Calculated properties

orthorhombic BaTeSeS in No. 25 by DFT-PBEsol => electronic DOS in a window of about ±0.4 eV centered on the Fermi energy 0.188 states/eV per atom, highest phonon frequency at q = 0 for the cell used in the calculation 225.8 cm^-1